Calculated properties

Within DFT-HSE06, NaCuTe (F-43m) is found to have a calculated least direct gap of 1.61 eV.
Within DFT-r2SCAN, NaGdRu₄P₄ (#123) is found to have a net magnetic moment of 0.00 μB per atom.
Within DFT-r2SCAN, LuFe₁₂ (#139) is found to have a net magnetic moment of 2.34 μB per atom.
VRe₂B (#63) was studied in DFT-r2SCAN, where its density equals 14.99 g/cm³, its energy above competing phases equals 45 meV/atom, its cohesive energy equals 6.90 eV/atom and its states at Fermi level equals 0.31 per eV per atom.
Within DFT-r2SCAN, TiSiO₄ (#82) is found to have a volume of 20.1 Å³ per atom.
Pb3TaSe2 (P-6m2) (no spin) was studied in DFT-r2SCAN, where its density equals 9.93 g/cm³, its cohesive energy equals 4.05 eV/atom and its states at Fermi level equals 0.46 per eV per atom.
Within DFT-r2SCAN, ScPdSn (P-62c) is found to have a density of 7.70 g/cm³, an energy above competing phases of -37 meV/atom, a cohesive energy of 4.68 eV/atom and a states at Fermi level of 0.32 per eV per atom.
Within r2SCAN+rVV10, TlNiCoSe₂ (#119) is found to have a formation energy of -0.28 eV per atom.